{"compound": "monoclinic Bi₂₃AuTe₂₄Se₂₄", "space_group": "Cm", "method": "r²SCAN+rVV10", "shear modulus of elasticity [GPa]": 12, "Young's modulus [GPa]": 30}